r²SCAN run on hexagonal silicon carbide (SiC) (#186), substitutional Al on the Si site at the Si-core 30° Shockley partial in the basal plane, 4H polytype, Burgers vector 1/3⟨1-100⟩, line along ⟨11-20⟩, glide plane (0001), core structure: glide set, with its core atoms paired along the line, one defect per 12.3 Å of line finished: dNN(Al), bulk, q = -1 = 1.97 Å, Lowdin charge of Al, bulk defect in charge state -1 = 0.83 e
r²SCAN run on Al atom inserted into amorphous Si4O5N2, total cell charge +1, mean over cells of the lowest-energy site (remark: this method missed its lab check; a learned potential made the glass) finished: shortest Al–X distance (X = any atom) = 1.77 Å